[OFR2] Cu2InMg3 (P4/mmm), on the lattice of Mg3Pd2In: density of states within about 0.2 eV of the Fermi level = 0.311 states/eV per atom
[DFT-PBEsol] HfN3TiZr (P-3m1): bulk modulus = 275 GPa
[DFT-PBEsol] Rh2ZnAl (Fm-3m), +1% uniaxial strain along [001] (remark: without LO-TO splitting): highest zone-center phonon frequency = 304 cm⁻¹
[DFT-r2SCAN] AlCu2Ir (F-43m): density of states within about 0.2 eV of the Fermi level = 0.332 states/eV per atom, mean Fermi velocity = 7.601 10⁵ m/s